Compound, Symmetry, Method, Remark, ΔH_mix relative to K3Ag3P2 (R-3m) and K3Ag3As2 (R-3m) [meV atom⁻¹]
K3Ag3AsP, R3m, DFT (LDA), doubtful: it includes the strain energy of another functional's geometry, 0.855